DFT results

compound & symmetry & system & functional & remark & result \\
\hline
4H-carborundum & P6$_{3}$mc, #186 & interstitial Ni atom (Ni$_{i}$), total spin moment of 1 μB in the +1 charge state and 0 μB in the 0 charge state & DD-r²SCAN & from an extrapolated curve; such barriers missed their lab check, and real ones can be far lower & classical hole capture barrier at charge 0 from the configuration coordinate diagram 0.19 eV \\
H_i defect in amorphous In-Ga-Zn oxide, cation ratio In:Ga:Zn = 3:1:2 & - & OH species in charge state -1, O–Ga bond length 1.89 Å, O–In bond length 2.27 Å, nonbonded H···O 1.85 Å to the next O & DFT (r2SCAN) & a learned potential made the glass; this method's wavenumbers just missed their lab check & harmonic wavenumber of the O–H stretching mode 3519 cm^-1; O–H bond distance 0.973 Å; Q$_{B}$(H) 0.58 e \\
fourth transition state in the aqueous cleavage of the Si-Si bond of Si(SiH3)2(OH)-SiH3 (a cluster model of silicon) by water & - & 4 further explicit waters, in pure water, associative path; at this point: 2 H transfers & B3LYP-D4/C-PCM & - & length of the Si–Si bond to the leaving group 3.965 Å; modulus of the imaginary frequency ω$_{i}$ 735 cm^-1 \\
monoclinic hafnium dioxide & P2$_{1}$/c, #14 & Sn-vacancy pair (Sn$_{Hf}$–V$_{O}$), oxygen site having 3 hafnium neighbours, mean distance 2.08 Å, excess of spin-up over spin-down worth 0 μB at charge 0 and 1 μB at charge -1 & DFT (r2SCAN) & the host also self-traps holes; such energies were too low in their lab check & vertical emission energy for radiative hole capture at charge state -1 3.05 eV \\
isolated system of one neutral niobium atom and one neutral molybdenum atom & - & lowest-lying state found, central collision (b = 0), energy in the centre-of-mass frame & scalar-relativistic MP2 & not checked against measurements; less sure, as one determinant describes the pair poorly; far from CCSD(T), as second order isn't enough & internuclear separation at closest approach for E = 1 eV 1.535 Å; internuclear separation at closest approach for E = 3 eV 1.509 Å; internuclear separation at closest approach for E = 10 eV 1.434 Å \\
Si$_{0.5}$Ge$_{0.5}$(100)-(2×1), one H per dimer atom, with 4.9 H per nm² then replaced by Br & - & removal of one surface atom as GeBr(g), 1.23 nm² surface cell & rev-vdW-DF2//r²SCAN+rVV10 & not checked against measurements; an upper bound; one random arrangement of the alloy & lowest-energy removal cost among the sites examined, any ligands taken off the surface 4.47 eV \\
low-density amorphous InGaZnO$_{4}$ (5.53 g/cm³) with one O atom replaced by F & - & parent site O, CN = 4: Ga (1.87 Å), In (2.11, 2.24, 2.42 Å) & DFT (r2SCAN) & a learned potential made the glass; not checked against measurements; one site in one model; includes a lasting rearrangement of the glass & (1-/1+) charge transition level below the CBM -1.12 eV \\
5-layer MoS$_{2}$ slab with the stacking sequence AbA-BaB-AcA-BaB-AbA & - & stacking notation starts at the bottom, capitals mark anions & optB86b-vdW & not checked against measurements & difference in mean electrostatic potential at the atomic sites (layer 2 minus layer 1, counted from the bottom) 7.8 mV; difference in mean electrostatic potential at the atomic sites (layer 3 minus layer 2, counted from the bottom) -56.1 mV; difference in mean electrostatic potential at the atomic sites (layer 4 minus layer 3, counted from the bottom) 56.1 mV; difference in mean electrostatic potential at the atomic sites (layer 5 minus layer 4, counted from the bottom) -7.8 mV \\